Within DFT (r2SCAN), Si solute at the Σ = 27 (115)[1-10] symmetrical tilt boundary in face-centred cubic Cu (substitutional (Cu replaced), solute loading 1.0 atoms per nm²) (remark: may depend on the cell's size) is found to have a shortest Si-Cu distance of 2.38 Å, a Bader charge of the Si solute of 0.11 e and an expansion normal to the boundary, relative to the clean one of -0.01 Å.